Calculated properties

Formula & Space group & Functional & Result \\
\hline
Co$_{12}$HoB$_{6}$ & R-3m & r2SCAN & average QTAIM charge of Ho 1.78 e; average QTAIM charge of Co 0.04 e; average QTAIM charge of B -0.37 e \\
C$_{21}$H$_{48}$N$_3$NaZn & P1, no. 1 & r2SCAN+rVV10 & average QTAIM charge of Na 0.86 e; average QTAIM charge of Zn 0.87 e; average QTAIM charge of C 0.11 e; average QTAIM charge of N -1.15 e; average QTAIM charge of H -0.01 e \\
C$_{20}$H$_{12}$FeN$_8$Pd & P$\bar{1}$, no. 2 & r2SCAN+rVV10 & average QTAIM charge of Fe 1.42 e; average QTAIM charge of Pd 0.64 e; average QTAIM charge of C 0.28 e; average QTAIM charge of N -1.08 e; average QTAIM charge of H 0.09 e \\
ordered LaNi$_2$Ga$_{1.5}$Al$_{0.5}$ & P$\bar{4}$m2, no. 115 & r2SCAN & average QTAIM charge of La 1.50 e; average QTAIM charge of Ni -0.91 e; average QTAIM charge of Ga -0.18 e; average QTAIM charge of Al 1.17 e \\
YNi$_4$Ag & F$\bar{4}$3m, no. 216 & r2SCAN & average QTAIM charge of Y 1.66 e; average QTAIM charge of Ni -0.34 e; average QTAIM charge of Ag -0.28 e \\
TiCoCuIn & F$\bar{4}$3m, no. 216 & r2SCAN & average QTAIM charge of Ti 1.31 e; average QTAIM charge of Co -0.68 e; average QTAIM charge of Cu -0.62 e; average QTAIM charge of In -0.01 e \\
YCoAl$_2$ & Cmcm, no. 63 & r2SCAN & average QTAIM charge of Y 1.59 e; average QTAIM charge of Co -3.31 e; average QTAIM charge of Al 0.86 e \\
AgIn$_4$Ga$_2$ & Cc, no. 9 & r2SCAN & average QTAIM charge of Ag -0.54 e; average QTAIM charge of In 0.25 e; average QTAIM charge of Ga -0.22 e \\
BiTiSe$_2$ & P2/c, no. 13 & r2SCAN & average QTAIM charge of Bi 0.34 e; average QTAIM charge of Ti 1.63 e; average QTAIM charge of Se -0.99 e \\
BaPt$_2$In$_2$ & I4/mmm, no. 139 & r2SCAN & average QTAIM charge of Ba 1.33 e; average QTAIM charge of Pt -1.19 e; average QTAIM charge of In 0.53 e \\
Sc$_3$Rh$_2$PdGa$_3$ & P$\bar{6}$2m, no. 189 & r2SCAN & average QTAIM charge of Sc 1.59 e; average QTAIM charge of Rh -1.60 e; average QTAIM charge of Pd -1.18 e; average QTAIM charge of Ga -0.13 e \\
C11H18INO6 & P21 & r2SCAN+rVV10 & average QTAIM charge of C 0.57 e; average QTAIM charge of H 0.12 e; average QTAIM charge of O -1.19 e; average QTAIM charge of N -1.31 e; average QTAIM charge of I 0.02 e \\
Ba$_8$Ga$_7$ & P2$_1$3, no. 198 & r2SCAN & average QTAIM charge of Ba 1.03 e; average QTAIM charge of Ga -1.18 e \\
Rb2LiAlF6 & R-3m & r2SCAN & average QTAIM charge of Rb 0.91 e; average QTAIM charge of Li 0.93 e; average QTAIM charge of Al 2.63 e; average QTAIM charge of F -0.90 e \\
CsRaTaS$_4$ & P2$_1$/m, no. 11 & r2SCAN+rVV10 & average QTAIM charge of Cs 0.84 e; average QTAIM charge of Ra 1.54 e; average QTAIM charge of Ta 2.03 e; average QTAIM charge of S -1.10 e \\
MgRhAg & P3m1 & r2SCAN & average QTAIM charge of Mg 1.58 e; average QTAIM charge of Rh -1.16 e; average QTAIM charge of Ag -0.42 e \\
YAu$_3$ & P6$_3$/mmc, no. 194 & r2SCAN & average QTAIM charge of Y 1.89 e; average QTAIM charge of Au -0.63 e \\
K$_2$PtF$_8$ & C2/m, no. 12 & r2SCAN & average QTAIM charge of K 0.92 e; average QTAIM charge of Pt 2.33 e; average QTAIM charge of F -0.52 e \\
Co$_5$FeS$_8$ & F$\bar{4}$3m, no. 216 & r2SCAN & average QTAIM charge of Co 0.82 e; average QTAIM charge of Fe 1.02 e; average QTAIM charge of S -0.64 e \\
VMnIr$_2$ & Pmm2, no. 25 & r2SCAN & average QTAIM charge of V 1.23 e; average QTAIM charge of Mn 0.81 e; average QTAIM charge of Ir -1.02 e \\
MnCrO$_4$ & P2$_1$/c, no. 14 & r2SCAN+U & average QTAIM charge of Mn 1.68 e; average QTAIM charge of Cr 2.21 e; average QTAIM charge of O -0.97 e \\
ScHfZnAl & F$\bar{4}$3m, no. 216 & r2SCAN & average QTAIM charge of Sc 1.37 e; average QTAIM charge of Hf 0.75 e; average QTAIM charge of Zn -0.98 e; average QTAIM charge of Al -1.13 e \\
SmGa$_2$ & P6/mmm, no. 191 & r2SCAN & average QTAIM charge of Sm 1.49 e; average QTAIM charge of Ga -0.75 e \\
BaSr2Pd & Pnna & r2SCAN & average QTAIM charge of Ba 0.84 e; average QTAIM charge of Sr 0.64 e; average QTAIM charge of Pd -2.12 e \\
Y2NiN2 & I4/mmm & r2SCAN & average QTAIM charge of Y 1.90 e; average QTAIM charge of Ni -0.21 e; average QTAIM charge of N -1.79 e \\
RbCdGeAs2 & P-1 & r2SCAN+rVV10 & average QTAIM charge of Rb 0.78 e; average QTAIM charge of Cd 0.44 e; average QTAIM charge of Ge 0.34 e; average QTAIM charge of As -0.78 e \\
YbB$_2$O$_4$ & Pbcn, no. 60 & r2SCAN & average QTAIM charge of Yb 1.70 e; average QTAIM charge of B 2.41 e; average QTAIM charge of O -1.63 e \\
scheelite-type RbTcO$_4$ & - & r2SCAN & average QTAIM charge of Rb 0.91 e; average QTAIM charge of Tc 2.61 e; average QTAIM charge of O -0.88 e \\
Hf$_5$TaC$_4$ & C2/m, no. 12 & r2SCAN & average QTAIM charge of Hf 1.37 e; average QTAIM charge of Ta 1.94 e; average QTAIM charge of C -2.19 e \\
K$_3$Ag$_3$HgBr$_8$ & R$\bar{3}$m, no. 166 & r2SCAN+rVV10 & average QTAIM charge of K 0.83 e; average QTAIM charge of Ag 0.54 e; average QTAIM charge of Hg 0.76 e; average QTAIM charge of Br -0.61 e \\
Mg$_6$CdIn & P$\bar{6}$m2, no. 187 & r2SCAN & average QTAIM charge of Mg 1.18 e; average QTAIM charge of Cd -3.56 e; average QTAIM charge of In -3.52 e \\
C$_{24}$H$_{22}$Br$_6$N$_4$O$_2$Pt & P$\bar{1}$, no. 2 & r2SCAN+rVV10 & average QTAIM charge of N -1.34 e; average QTAIM charge of H 0.24 e; average QTAIM charge of Pt 0.70 e; average QTAIM charge of C 0.17 e; average QTAIM charge of O -1.23 e; average QTAIM charge of Br -0.38 e \\